Computed values

With SevenNet-l3i5 (machine-learned potential), we obtain for magnesium fluorotitanate (MgTiF6) (R-3, no. 148) (remark: doubtful) an enthalpy of formation of -3.53 eV/atom.
With PET-MAD-S 1.6+D3(BJ) (machine-learned potential), we obtain for Cd1 Hg2 Te4 Zn1 (P-4m2, no. 115) an enthalpy of formation of -0.36 eV/atom.
Calculations on Rb2SiH6 (Fm-3m) with PET-MAD-S 1.6 (machine-learned potential) yield an enthalpy of formation of -0.23 eV/atom.
Calculations on Nb3MoAl4 (P-1) with HSE06 (remark: doubtful: it includes the strain energy of another functional's geometry) yield an enthalpy of formation of -0.22 eV/atom.
With SevenNet-l3i5 (machine-learned potential), we obtain for Mn5Pd (P-62m) an enthalpy of formation of 0.07 eV/atom.
Calculations on Ir3 Mo4 Ni3 (P3m1, no. 156) with optPBE-vdW (remark: doubtful: it includes the strain energy of another functional's geometry) yield an enthalpy of formation of 0.08 eV/atom.
With mBEEF, we obtain for Ba2 F6 Pt1 (I4/mmm, no. 139) (remark: doubtful: it includes the strain energy of another functional's geometry) an enthalpy of formation of -3.02 eV/atom.
Calculations on Al2 Nb3 (P4/mbm, no. 127) with MS2 (remark: doubtful: it includes the strain energy of another functional's geometry) yield an enthalpy of formation of -0.28 eV/atom.
With LDA, we obtain for Fe1 Ga1 Mn1 W1 (P4_222, no. 93) (remark: doubtful: it includes the strain energy of another functional's geometry) an enthalpy of formation of -0.09 eV/atom.
Calculations on As1 Te2 (C2/m, no. 12) with r²SCAN+rVV10 (remark: doubtful: it includes the strain energy of another functional's geometry) yield an enthalpy of formation of 0.05 eV/atom.
With r2SCAN, we obtain for C1 La1 N2 O2 Y1 (P3m1, no. 156) an enthalpy of formation of -2.41 eV/atom.
With SCAN, we obtain for Zr4NiSi4 (C2/m) (remark: doubtful: it includes the strain energy of another functional's geometry) an enthalpy of formation of -0.96 eV/atom.
With r²SCAN+rVV10, we obtain for C7H8N4Se (P2_1, no. 4) (remark: doubtful: it includes the strain energy of another functional's geometry) an enthalpy of formation of -0.04 eV/atom.
Calculations on Ba2 Bi1 La1 O6 (C2/m, no. 12) with SevenNet-0 (machine-learned potential) yield an enthalpy of formation of -2.42 eV/atom.
With SevenNet-0 (machine-learned potential), we obtain for Ac2 Hf1 N2 Te2 (I4/mmm, no. 139) an enthalpy of formation of -1.57 eV/atom.
Calculations on B4 Mn1 V2 (Immm, no. 71) with HSE06 (remark: doubtful: it includes the strain energy of another functional's geometry) yield an enthalpy of formation of -0.57 eV/atom.
With PET-OMat-S (machine-learned potential), we obtain for Fe5 Ge1 Pd6 (Immm, no. 71) an enthalpy of formation of -0.12 eV/atom.
Calculations on Cu2 Ge1 Hg1 Se3 Te1 (Cm, no. 8) with vdW-DF-cx (remark: doubtful: it includes the strain energy of another functional's geometry) yield an enthalpy of formation of -0.12 eV/atom.
With SevenNet-0 (machine-learned potential), we obtain for Co2 Sn3 (P-4c2, no. 116) (remark: doubtful: it relaxed to a cell whose proportions differ from the given one's by over 8%) an enthalpy of formation of 0.01 eV/atom.
Calculations on CBrN (P4/nmm) with rVV10 yield an enthalpy of formation of 0.31 eV/atom. As measured, CBrN (Pmmn) has a formation enthalpy of 33.58 kcal/mol (298 K).
With AM05, we obtain for Co1 Ge8 Ni1 Pd2 (C2, no. 5) (remark: doubtful: it includes the strain energy of another functional's geometry) an enthalpy of formation of -0.25 eV/atom.
With r²SCAN+rVV10, we obtain for Ni3Ge (P63/mmc) an enthalpy of formation of -0.23 eV/atom. Measurements on Ni3Ge (Pm-3m) find a formation enthalpy of -117 kJ/mol.
With MS0, we obtain for Fe3 Pb2 (R-3m, no. 166) (remark: doubtful: it includes the strain energy of another functional's geometry) an enthalpy of formation of 0.20 eV/atom.
Calculations on Au2 Na1 Rb3 Sb2 (Pm, no. 6) with SevenNet-0 (machine-learned potential) (remark: doubtful: it relaxed to a cell whose proportions differ from the given one's by over 8%) yield an enthalpy of formation of -0.50 eV/atom.
Calculations on Au1 Sn1 Zr1 (Pnma, no. 62) with PBEsol yield an enthalpy of formation of -0.53 eV/atom.
With MACE-MPA-0 (machine-learned potential), we obtain for S1 Sn4 Te3 (R3m, no. 160) an enthalpy of formation of -0.33 eV/atom.
With HSE06, we obtain for CO2 (Pa-3) (remark: doubtful: it includes the strain energy of another functional's geometry) an enthalpy of formation of -1.30 eV/atom.
Calculations on Ba2 Nb1 O4 (I4/mmm, no. 139) with HSE06 (remark: doubtful: it includes the strain energy of another functional's geometry) yield an enthalpy of formation of -2.87 eV/atom.
With HSE06, we obtain for Al1 Au1 Se4 Ti1 (I-4, no. 82) an enthalpy of formation of -0.79 eV/atom.
With SevenNet-l3i5 (machine-learned potential), we obtain for Ca2 O8 Sn3 (C2/m, no. 12) an enthalpy of formation of -2.13 eV/atom.
Calculations on Rb2CoF6 (Fm-3m) with PBEsol (remark: doubtful) yield an enthalpy of formation of -2.29 eV/atom.
Calculations on Zr6RuSi2 (P-62m) with SevenNet-l3i5 (machine-learned potential) yield an enthalpy of formation of -0.60 eV/atom.